Li3N (space group P6/mmm), biaxially strained by -0.5% in the (0001) plane by PET-OMAD-S+D3(BJ) (machine-learned potential) (remark: without LO-TO splitting) → highest Γ-point phonon frequency 756 1/cm